Yb₄Bi₂O (I4/mmm) / vdW-DF2 / lowest optical phonon at the zone centre (negative if imaginary) 14.69 cm⁻¹ / onset of strong absorption (10 per μm) 1.344 eV / reflectance at 589 nm 35.47 % / refractive index at 589 nm 3.608 / extinction coefficient at 589 nm 1.062 / refractive index at 193 nm 1.181